With SevenNet-0 (machine-learned potential), we obtain for a vanadium-for-chromium substitution in trigonal CrRhAs [P31m] (1 in 9) (remark: not the ground state) a substitution energy of -0.35 eV.

With DFT-HSE06, we obtain for a thallium-for-aluminum substitution (site 1 of 2) in tetragonal Rh5InAl4 [P4/mmm] (1 in 16) a substitution energy of 3.64 eV.